Simulation summary

We ran perturbation theory (r2SCAN) on chalcopyrite lithium aluminum ditelluride and found that its ε$_∞$ used in AMSET is 5.6.

We ran perturbation theory (r2SCAN) on CsCd$_4$P$_3$ (cesium cadmium phosphide) (P4/mmm) and found that its ε$_∞$ used in AMSET is 9.2.

We ran perturbation theory (r2SCAN) on AgScS$_2$ (silver scandium sulfide) (R3m) and found that its ε$_∞$ used in AMSET is 7.5.

We ran perturbation theory (r2SCAN) on MgSb$_4$Se$_7$ (P$\bar{3}$m1) (temperature: 900, bands: hse06, carriers: holes, doping: 19) and found that its ε$_∞$ used in AMSET is 17.1.